Simulation summary

MgSn2O3 (Pmm2, No. 25), isolated sheet, number of layers: 1 by r2SCAN+D3(BJ) (remark: doubtful) -> electron affinity 1.51 eV
At (Cmce, No. 64), isolated sheet, 4-layer stack by MGGAC -> electron affinity 4.64 eV
SrAl2TiO6(010) surface (C2/c, No. 15), 11.0 Å thick by r2SCAN -> electron affinity 3.78 eV
NaRuBi2O6(001) surface (P21/c, No. 14), 4.0 Å thick by r2SCAN (remark: not the ground state) -> electron affinity 3.78 eV
RbK2P(110) surface (Fm-3m, No. 225), 11.2 Å thick by MS1 -> electron affinity 1.79 eV
Mg3MnO4 (I4/mmm), (100) surface, 6.4 Å film by r2SCAN (remark: not the ground state) -> electron affinity 1.83 eV
ordered In2S1.5Se1.5(100) surface (C2, No. 5), 9.8 Å thick by PBEsol -> electron affinity 5.04 eV
InGeTe3, sheet by PBEsol+D3 -> electron affinity 4.22 eV
RbAgH2Br4(010) surface (I222, No. 23), 12.1 Å thick by r2SCAN -> electron affinity 2.52 eV
Ra2PbTeO6(110) surface (Fm-3m, No. 225), 9.2 Å thick by HSE06 -> electron affinity 3.29 eV
ordered Rb0.5K0.5SbS2(100) surface (C2, No. 5), 7.6 Å thick by r2SCAN+D3(BJ) -> electron affinity 2.16 eV
ordered Mg0.5Hg0.5S, film with its surfaces parallel to the (010) planes, around 9 Å in thickness, indices relative to the ordered structure's axes, outermost Hg exchanged for Zn by LDA -> electron affinity 4.26 eV
ordered Cd0.2Zn0.8Se0.8Te0.2(010) surface (Imm2, No. 44), 4.1 Å thick by HSE06 -> electron affinity 3.15 eV
CsAuF6(11-20) surface (R-3m, No. 166), 8.1 Å thick by PBEsol+D3 -> electron affinity 6.66 eV
MgCd2S2Se(100) surface (Imm2, No. 44), 4.1 Å thick by LDA -> electron affinity 4.02 eV
B3N2P(100) surface (I-4m2, No. 119), 8.3 Å thick by rev-vdW-DF2 -> electron affinity 4.57 eV